Simulation summary

Ru$_3$Ge$_4$ [C2/m]
functional: r2SCAN meta-GGA
formation energy from the elements: -0.06 eV atom⁻¹